First-principles data

Calculations on cubic Ba4Cu3ScO9 (Pm-3n) with DFT-r2SCAN yield a Cu NQCC (absolute value) of 25.3 MHz, a highest NQR transition frequency for Cu of 12.8 MHz and an EFG V_zz (Sc) of 0.00 ×10²¹ V/m².
With DFT-r2SCAN, we obtain for tetragonal Sc2Ir5GaB2 (P4/mbm) a Ga NQCC (absolute value) of 19.8 MHz, a highest NQR transition frequency for Ga of 9.90 MHz, an EFG V_zz (B) of 0.31 ×10²¹ V/m², a B-site field-gradient asymmetry parameter of 0.99, a B NQCC (absolute value) of 0.308 MHz and a highest NQR transition frequency for B of 0.177 MHz.
With DFT-r2SCAN, we obtain for monoclinic LiNiNpS3 (P2_1/m) a Ni NQCC (absolute value) of 14.4 MHz and a highest NQR transition frequency for Ni of 8.02 MHz.
With DFT-r2SCAN, we obtain for tetragonal MgCo2Si (P4/mmm) a Co NQCC (absolute value) of 9.12 MHz, a highest NQR transition frequency for Co of 1.95 MHz, an EFG V_zz (Si) of -1.91 ×10²¹ V/m² and a Si-site field-gradient asymmetry parameter of 0.00.
Calculations on orthorhombic Ni2ZnP (Pnma) with DFT-r2SCAN yield a Zn NQCC (absolute value) of 9.15 MHz, a highest NQR transition frequency for Zn of 2.74 MHz, an EFG V_zz (P) of 4.24 ×10²¹ V/m² and a P-site field-gradient asymmetry parameter of 0.80.
Calculations on LaBiCu2O2S2 (P4mm) with DFT-r2SCAN yield a Bi NQCC (absolute value) of 154 MHz, a highest NQR transition frequency for Bi of 25.6 MHz, an EFG V_zz (Cu) of -2.27 ×10²¹ V/m², a Cu-site field-gradient asymmetry parameter of 0.25, a Cu NQCC (absolute value) of 12.1 MHz and a highest NQR transition frequency for Cu of 6.09 MHz.
With DFT-r2SCAN, we obtain for MgNiRuP2 (I-4m2) a Ni NQCC (absolute value) of 6.83 MHz, a highest NQR transition frequency for Ni of 3.41 MHz, an EFG V_zz (Ru) of -2.27 ×10²¹ V/m², a Ru-site field-gradient asymmetry parameter of 0.00, a Ru NQCC (absolute value) of 25.2 MHz and a highest NQR transition frequency for Ru of 7.56 MHz.
Calculations on LiSrSnN (I4mm) with DFT-r2SCAN yield a Sr NQCC (absolute value) of 96.6 MHz, a highest NQR transition frequency for Sr of 16.1 MHz, an EFG V_zz (Sn) of -16.1 ×10²¹ V/m², a Sn-site field-gradient asymmetry parameter of 0.00, an EFG V_zz (N) of 4.82 ×10²¹ V/m² and a N-site field-gradient asymmetry parameter of 0.00.
With DFT-r2SCAN, we obtain for monoclinic Sr3Hf2ZrAs6 (C2/m) a Zr NQCC (absolute value) of 6.89 MHz and a highest NQR transition frequency for Zr of 2.07 MHz.
Calculations on monoclinic Na3Ni2ScO6 (C2/m) with r2SCAN+U yield a Sc NQCC (absolute value) of 28.1 MHz and a highest NQR transition frequency for Sc of 5.57 MHz.
With DFT-r2SCAN, we obtain for tetragonal Ni2AuAl (P4/mmm) an Al NQCC (absolute value) of 0.820 MHz and a highest NQR transition frequency for Al of 0.246 MHz.
With DFT-r2SCAN, we obtain for tetragonal Na2GaBSe4 (I-4) a B NQCC (absolute value) of 0.198 MHz, a highest NQR transition frequency for B of 0.099 MHz, an EFG V_zz (Se) of 25.7 ×10²¹ V/m² and a Se-site field-gradient asymmetry parameter of 0.92.
Calculations on NaAlSiS4 (Cmcm) with DFT-r2SCAN yield an Al NQCC (absolute value) of 2.38 MHz, a highest NQR transition frequency for Al of 0.715 MHz, an EFG V_zz (Si) of 0.42 ×10²¹ V/m² and a Si-site field-gradient asymmetry parameter of 0.49.
With DFT-r2SCAN, we obtain for hexagonal Sc3CoGa5 (P-62m) a Co NQCC (absolute value) of 12.5 MHz and a highest NQR transition frequency for Co of 2.67 MHz.
Calculations on orthorhombic TiCrP (Pnma) with DFT-r2SCAN yield a Cr NQCC (absolute value) of 7.74 MHz, a highest NQR transition frequency for Cr of 3.91 MHz, an EFG V_zz (P) of 0.98 ×10²¹ V/m² and a P-site field-gradient asymmetry parameter of 0.84.
Calculations on trigonal KSr2IrH8 (P-3m1) with DFT-r2SCAN yield a Sr NQCC (absolute value) of 8.47 MHz and a highest NQR transition frequency for Sr of 1.41 MHz.
Calculations on orthorhombic RbLa2AuS4 (Cmcm) with r2SCAN+rVV10 yield a La NQCC (absolute value) of 15.8 MHz and a highest NQR transition frequency for La of 3.30 MHz.
Calculations on triclinic Li3Sc2VO6 (P-1) with r2SCAN+U yield a V NQCC (absolute value) of 8.49 MHz and a highest NQR transition frequency for V of 1.81 MHz.
With DFT-r2SCAN, we obtain for tetragonal CrIrPd2 (P4/mmm) a Pd NQCC (absolute value) of 53.3 MHz and a highest NQR transition frequency for Pd of 15.2 MHz.
With DFT-r2SCAN, we obtain for monoclinic Au2InGa (P2_1/m) a Ga NQCC (absolute value) of 12.8 MHz and a highest NQR transition frequency for Ga of 7.16 MHz.
With DFT-r2SCAN, we obtain for orthorhombic Pd8AlSb2 (Immm) a Sb NQCC (absolute value) of 46.5 MHz and a highest NQR transition frequency for Sb of 13.5 MHz.
With r2SCAN+U, we obtain for tetragonal ScZrMoO6 (P4_2nm) a Zr NQCC (absolute value) of 39.0 MHz, a highest NQR transition frequency for Zr of 11.3 MHz, an EFG V_zz (Mo) of 6.19 ×10²¹ V/m², a Mo-site field-gradient asymmetry parameter of 0.58, a Mo NQCC (absolute value) of 3.29 MHz and a highest NQR transition frequency for Mo of 0.933 MHz.
With DFT-r2SCAN, we obtain for monoclinic CaMgTi2O6 (C2/c) a Mg NQCC (absolute value) of 11.4 MHz, a highest NQR transition frequency for Mg of 3.41 MHz, an EFG V_zz (Ti) of -2.36 ×10²¹ V/m², a Ti-site field-gradient asymmetry parameter of 0.37, a Ti NQCC (absolute value) of 14.1 MHz and a highest NQR transition frequency for Ti of 2.98 MHz.
Calculations on Nb6MnRu (I4/mmm) with DFT-r2SCAN yield a Ru NQCC (absolute value) of 75.3 MHz and a highest NQR transition frequency for Ru of 22.6 MHz.